compound; space group; functional; remark; result
Nb6Cu11O26; P-1; Boltzmann equation in r2SCAN+U; without scattering by spins; "r2SCAN+U Boltzmann-transport phonon thermal conductivity anisotropy factor (highest/lowest direction) at T = 300 K 1.51; lowest directional κL at 300 K (r2SCAN+U, phonon BTE) 2.43 W/(m·K); average κ_lat (r2SCAN+U, 300 K) 3.08 W/(m·K)"
V2CrRbO7; P2/c; Boltzmann equation in r2SCAN+U; without scattering by spins; "r2SCAN+U Boltzmann-transport phonon thermal conductivity anisotropy factor (highest/lowest direction) at T = 300 K 4.01; lowest directional κL at 300 K (r2SCAN+U, phonon BTE) 1.40 W/(m·K); average κ_lat (r2SCAN+U, 300 K) 3.90 W/(m·K)"
Mn2GeO4; Pnma; Boltzmann equation in r2SCAN+U; without scattering by spins; "r2SCAN+U Boltzmann-transport phonon thermal conductivity anisotropy factor (highest/lowest direction) at T = 300 K 2.03; lowest directional κL at 300 K (r2SCAN+U, phonon BTE) 2.31 W/(m·K); directionally averaged κL at 300 K (BTE, r2SCAN+U) 3.81 W/(m·K)"
V3Ba2O9; P21; Boltzmann equation in r2SCAN+U; without scattering by spins; "r2SCAN+U Boltzmann-transport phonon thermal conductivity anisotropy factor (highest/lowest direction) at T = 300 K 1.56; lowest directional κL at 300 K (r2SCAN+U, phonon BTE) 0.69 W/(m·K); average κ_lat (r2SCAN+U, 300 K) 0.883 W/(m·K)"
Cr3(PO4)2; P21/c; Boltzmann equation in r2SCAN+U; without scattering by spins; "r2SCAN+U Boltzmann-transport phonon thermal conductivity anisotropy factor (highest/lowest direction) at T = 300 K 1.38; lowest directional κL at 300 K (r2SCAN+U, phonon BTE) 5.35 W/(m·K); average κ_lat (r2SCAN+U, 300 K) 6.03 W/(m·K)"
GdFeO3; Pnma; Boltzmann equation in r2SCAN+U; without scattering by spins; "r2SCAN+U Boltzmann-transport phonon thermal conductivity anisotropy factor (highest/lowest direction) at T = 300 K 1.12; lowest directional κL at 300 K (r2SCAN+U, phonon BTE) 5.31 W/(m·K); average κ_lat (r2SCAN+U, 300 K) 5.67 W/(m·K)"
wolframite WNiO4; -; Boltzmann equation in r2SCAN+U; without scattering by spins; "r2SCAN+U Boltzmann-transport phonon thermal conductivity anisotropy factor (highest/lowest direction) at T = 300 K 1.79; lowest directional κL at 300 K (r2SCAN+U, phonon BTE) 6.89 W/(m·K); average κ_lat (r2SCAN+U, 300 K) 9.20 W/(m·K)"
CaCu3O4; Pm-3n; Boltzmann equation in r2SCAN+U; without scattering by spins; "r2SCAN+U Boltzmann-transport phonon thermal conductivity anisotropy factor (highest/lowest direction) at T = 300 K 1.00; lowest directional κL at 300 K (r2SCAN+U, phonon BTE) 17.40 W/(m·K); directionally averaged κL at 300 K (BTE, r2SCAN+U) 17.40 W/(m·K)"